crystal	space group	case	theory	lowest q = 0 optical phonon frequency ν<sub>opt</sub> (minus sign if imaginary) [cm^-1]
fluorite-type Sn<sub>2</sub>Pt	-	-	DFT-PBE	120.2
ordered InP<sub>0.5</sub>As<sub>0.5</sub>	P-4m2	-	DFT-r2SCAN	64.82
ZnZr<sub>2</sub>Hf	Fm-3m	-	PET-OMat-S (machine-learned potential)	119.3
magnesium silicon nitride	R3m	constrained to the MgGeN<sub>2</sub> lattice	DFT-r2SCAN	224.5